Calculated properties

Calculations on LuCuGa [P63/mmc] with HSE06 yield a bulk modulus of 86 GPa.
Calculations on Rb2KNbO4 [No. 121] with HSE06 yield a calculated Eg^dir of 4.812 eV, a harmonic average of the effective mass of holes over crystal directions of 3.119 m₀, a polycrystalline shear modulus in the Voigt-Reuss-Hill approximation of 9.68 GPa, a Young's modulus (Voigt–Reuss–Hill average) of 26.27 GPa, a single-crystal elastic constant C11 of 38.99 GPa and a single-crystal elastic constant C12 of 22.76 GPa.